DFT results

We ran rev-vdW-DF2 on Rh(C2H4)2 adsorbed on Rh(111) and found that its shortest adsorbate-surface Rh-Rh bond length is 2.43 Å, its d(C_ads–Rh_surf), shortest is 2.17 Å, its max. Rh-C bond length (adsorbate) is 2.16 Å and its longest C–C bond in the adsorbed species is 1.46 Å.